Calculated properties

ZnSbO2Cl in #11 by r²SCAN+rVV10 → total magnetic moment per atom 0.00 μ_B/atom
Ti5Sn4 in P63/mcm by r²SCAN → calculated density 6.92 g/cm³, energy relative to the most stable decomposition products 18 meV/atom, E_coh 4.43 eV/atom, Fermi-level density of states 0.47 per eV per atom